## metathesis reaction NbH₃F₂ + SiH₄ → NbH₄F + SiH₃F in the gas phase
ωB97X-D3(BJ) results
molar activation entropy from infinitely separated reactants along the singlet reaction path at 1 bar and 298 K: -150.3 J/(mol K)
zero-point vibrational energy contribution to the enthalpy of activation from separated reactants along the singlet path: 12.2 kJ mol⁻¹

## reaction of PtF₆ with CH₃SH to form Pt(CH₃S)F₅ and HF in the gas phase
ωB97M-V//ωB97X-D3(BJ) results
remark: this method missed its lab check on transition metals' reaction enthalpies; a species has a lower, rearranged form; strong spin-orbit coupling is left out; a species is a high-lying triplet, not what would really form
heat of reaction ΔH at 298 K: -278.5 kJ mol⁻¹
Gibbs free energy change for the reaction at 100 °C and 1 bar: -279.1 kJ mol⁻¹
Gibbs free energy change for the reaction at 200 °C and 1 bar: -279.2 kJ mol⁻¹
Gibbs free energy change for the reaction at 300 °C and 1 bar: -279.4 kJ mol⁻¹
Gibbs free energy change for the reaction at 400 °C and 1 bar: -279.7 kJ mol⁻¹

## P21/c Hf₀.₅Zr₀.₅O₂ with 3.12% of the cations replaced by Ba, charge-balanced by O vacancies at 1.56% site concentration, in-plane lattice fixed to the polar phase's (001) plane at +2% biaxial strain, most stable orientation of this phase, one Zr₁₆Hf₁₅BaO₆₃ special quasirandom structure
DFT-r2SCAN results
remark: not checked against measurements
energy above the polar Pca2_1 film: -63.8 meV per formula unit

## RuO₃(OH)(ads) → RuO₄(ads) + H(ads) on the Ru(101̄1) surface
harmonic transition-state theory on optB88-vdW//rev-vdW-DF2 results
remark: the same calculation in rev-vdW-DF2 missed its lab check on barriers; a bond is so stretched that an adsorbate may be little more than its pieces; the barrier may be far too high, as the path may not begin at the reactant's lowest pose
200 °C forward rate constant, log10(k/s⁻¹): 0.6
300 °C forward rate constant, log10(k/s⁻¹): 2.8
400 °C forward rate constant, log10(k/s⁻¹): 4.3

## first transition structure for hydrolytic scission of the Si-O bond of SiH₂(GeH₃)-OH, a molecular model of SiGe, in water, 3 further explicit waters, in pure water, associative path; at this point: Si-O forms and 2 H transfers
ωB97M-V/SMD//B3LYP-D4 results
Wiberg bond order (WBO) of the silicon–oxygen bond to the leaving group: 0.49
q_IAO(central Si): 0.94 e
IAO-derived partial atomic charge on the O being displaced: -0.92 e
WBI(Si–O, forming): 0.47

## Mo3Si in Pm-3n, B trapped at a vacancy of Si, B next to 12 Mo
DFT-r2SCAN results
remark: not checked against measurements
E_b of interstitial B to the vacancy (no ZPE, E_b > 0 for attraction): 5.25 eV
E_bind(B_i–vacancy) incl. ZPE (attraction positive): 5.32 eV

## 3C-SiC in F-43m, Re on C's site, charge +1, 2 unpaired electrons, Re relaxed off the site, no free-carrier scattering, 1e20 defects/cm³
PBEsol (partly with r2SCAN force constants) + T-matrix and Boltzmann transport results
remark: the same calculation in r2SCAN missed its lab check on dopants that give free carriers; the defect's scattering is probably a little low; leaves out scattering by the defect's spin or reorientation; from a small supercell, whose images affect the defect strongly
mode-averaged phonon-defect scattering rate at ν = 2 THz: 6.4 ns⁻¹
mode-averaged phonon-defect scattering rate at ν = 3 THz: 240 ns⁻¹
mode-averaged phonon-defect scattering rate at ν = 4 THz: 500 ns⁻¹
mode-averaged phonon-defect scattering rate at ν = 6 THz: 95 ns⁻¹
mode-averaged phonon-defect scattering rate at ν = 8 THz: 180 ns⁻¹
mode-averaged phonon-defect scattering rate at ν = 12 THz: 170 ns⁻¹

## unsupported 12-cation-layer (011) slab cleaved from ferroelectric o-Hf₀.₅Zr₀.₅O₂ (Pca21), polar axis along c, alternating Hf and Zr planes, 1 OH⁻ adsorbed on the positive surface and 1 H⁺ on the negative surface per 37 Å² cell
LDA on r2SCAN+rVV10 geometries results
remark: not checked against measurements; the bare film is only metastable
H₂O uptake energy of the bare film, normalised to the number of charge pairs placed on its faces (negative if favourable): -4.174 eV

## pristine rutile SnO₂(110) after adsorption of 3.1 HF/nm², removal of one surface atom as SnF4(g), A = 1.29 nm² per surface cell
RPBE//r2SCAN+rVV10 results
remark: not checked against measurements; an upper bound; sensitive to the slab's thickness
energy of removal at the most favourable site found, using surface ligands where any are needed: 5.32 eV

## gaseous Ge(OH)(iPr-amd), name: (N,N'-diisopropylacetamidinato)(hydroxo)germanium
ωB97M-V without VV10//ωB97X-D3(BJ) results
electric dipole moment: 4.92 D

## intermetallic TiAl in P4/mmm, L1_0 structure, deformed only along the normal to (100), lattice in the plane held
RPBE results
σ_true at 1.2% tensile strain: 1.97 GPa
σ_true at 3% tensile strain: 4.79 GPa
σ_true at 6% tensile strain: 9.04 GPa
σ_true at 9% tensile strain: 12.7 GPa
σ_true at 12% tensile strain: 15.6 GPa
σ_true at 15% tensile strain: 18.0 GPa

## outward O diffusion at the mixed Si/Ti-terminated (131) surface of C54-TiSi₂, axis order a < b < c, 1.4 O·nm⁻², most stable subsurface site within the first 2.15 Å → most stable surface site
RPBE + harmonic transition-state theory on rescaled rev-vdW-DF2 geometries and vibrations results
remark: not checked against measurements; run without spin, though it may be magnetic
lg(k/s⁻¹) at 200 °C: 11.9
lg(k/s⁻¹) at 300 °C: 12.1
lg(k/s⁻¹) at 400 °C: 12.2